Computed values

Within PBE, Sn6Cu2Pd3Co (P-3m1) (-2% uniaxial strain along [0001]) is found to have a calculated energy gap of 0.00 eV.

GeSiN2O (P21) (+1.5% biaxial strain in the (010) plane, other dimensions held) was studied in HSE06@PBE, where its calculated energy gap equals 5.13 eV.

Within HSE06@PBE, ZnAl2O4 spinel (Fd-3m) (-3% biaxial strain in the (001) plane) is found to have a calculated energy gap of 5.92 eV.

OsSe2 (Pnnm) (on the lattice of FeSe2) was studied in PBE, where its calculated energy gap equals 0.45 eV.

AuPd6Fe (P4/mmm) was studied in LDA, where its calculated energy gap equals 0.00 eV.

ReSnTeO8 (P3m1) was studied in r2SCAN+rVV10, where its calculated energy gap equals 0.00 eV.

In3ScO6 (Cm) was studied in PBE, where its calculated energy gap equals 1.79 eV.

SnGaInMgN4 (Pm) was studied in PBE0, where its calculated energy gap equals 2.41 eV.

Within GW (G₀W₀@PBE), AlIn2P2As (Cm) is found to have a calculated energy gap of 1.56 eV.

Within PBE, Hf2CuZnSi4 (P-4m2) is found to have a calculated energy gap of 0.00 eV.

Within HSE06@PBE, GeSi7 (C2/m) (-0.75% biaxial strain in the (010) plane) is found to have a calculated energy gap of 1.02 eV.

Within GLLB-SC, layered NbLiO2 is found to have a calculated energy gap of 2.41 eV.

Within HSE06, ScB3O6 (C2) is found to have a calculated energy gap of 6.18 eV.

Within r2SCAN, CdLa2Ge (Amm2) (on the lattice of La2CdSi) is found to have a calculated energy gap of 0.00 eV.

Within PBE, Li3As (Pm-3m) is found to have a calculated energy gap of 0.00 eV.

Within HSE06@PBE, Al5In3P8 (P3m1) is found to have a calculated energy gap of 1.94 eV.